Computed values

monoclinic intermetallic La2Pd2Au3 (space group C2/m), (001) surface, 6.7 Å film / r²SCAN+SOC / work function Φ 4.62 eV
orthorhombic intermetallic TiPt4 (space group Imma), (001) surface, 14.0 Å film / r2SCAN meta-GGA / work function Φ 4.85 eV
orthorhombic Se3 Sn2 Te1 (space group Pmn21) / BEEF-vdW / average volume per atom 30.5 Å³ per atom
hexagonal Pd2Ge (space group P-62m) / DFT (PBEsol) / D(E) averaged from about 0.4 eV below to about 0.4 eV above EF 0.238 states/eV per atom / GH 37.98 GPa / Hill-averaged Young's modulus 106.3 GPa / elastic constant C11 243.3 GPa / elastic constant C12 154.5 GPa / elastic constant C13 173.5 GPa